DFT results

PBEsol+DMFT gives MnTe2S6 [C2/m] a highest long-lived on-site d-electron moment in the paramagnetic (PM) phase of 3.227 μB and a largest instantaneous d-electron local moment of 3.454 μB.
DFT-r2SCAN gives a (11-20) film of YHfP2 (about 8 Å thick (on the ordered crystal's own axes), with Lu for the outermost Y) a WF of 3.83 eV.
SCAN+rVV10 gives Mo4ReS9Te [Cm] (remark: doubtful: it includes the strain energy of another functional's geometry) a heat of formation of -0.79 eV per atom.
BEEF-vdW gives the C_Ti⁰ defect in TiNbCAs [P-3m1] (simulation box of 32 atoms) an average DOS within approximately ±0.4 eV of the Fermi level of 0.415 states/eV per atom.
DFT-HSE06 predicts that an ordered Mg0.25Zn0.75Te(11-20) slab [P3m1] (6.5-Å-thick slab) has an electron affinity (EA) of 3.08 eV.
vdW-DF3-opt2 gives a BaRh4Sn6(0 0 1) slab [I-42m] (9.6-Å-thick slab) a WF of 4.41 eV.
DFT-r2SCAN gives Mn substituting for Zn in stannite Cu2ZnGeSe4 [I-42m] (1 in 4) a total spin moment per cell of 4.999 μB and a maximum site-projected spin moment of 4.376 μB.
DFT-HSE06 gives the Cd_Na defect (site 2 of 2) in Na2YInI6 [R3] (substituted fraction x = 1/6) a unit-cell parameter a of 8.103 Å, a c-axis length of 22.40 Å, an average distance from the dopant site to its 6 nearest neighbors of 3.348 Å and a relative change in mean atomic volume of 0.614 %.
PBEsol+DMFT predicts that Y2RuIn3 [P63/mmc] has a theoretical band gap of 0.00 eV.
DFT-HSE06 predicts that Hf2PdCu2 [P4/mbm] has an average DOS within approximately ±0.2 eV of the Fermi level of 0.573 states/eV per atom.
DFT-HSE06 predicts that a neutral Pd vacancy (site 2 of 4) in LaPd9In2 [P4/mmm] (24-atom cell, from the pure elements) (remark: doubtful: it includes the strain energy of another functional's geometry) has an energy of formation of 1.33 eV.
DFT-r2SCAN gives a thin film exposing the (100) face of CoCu2Al4 (thickness ≈ 12 Å, indices referred to the ordered cell, In substituted for the outermost Al) an average DOS within approximately ±0.2 eV of the Fermi level of 0.491 states/eV per atom.
PET-OMat-S (machine-learned potential) gives Ru substituting for Co in LaCoC2 [Amm2] (1 in 8) a substitution energy of 0.49 eV.
DFT-r2SCAN predicts that the (100) surface of NbNi2 [Cmcm] (7.8 Å film) (remark: doubtful: it includes the strain energy of another functional's geometry) has a surface energy of 2.63 J m-2.
DFT-HSE06 gives the O_i⁰ defect in GdNi2O4 [I41/a] (simulation box of 28 atoms) a total spin moment per cell of 32 μB and a maximum site-projected spin moment of 6.930 μB.
HISS gives SrAg2Te2 [P-3m1] a theoretical direct gap E_g,dir of 2.113 eV.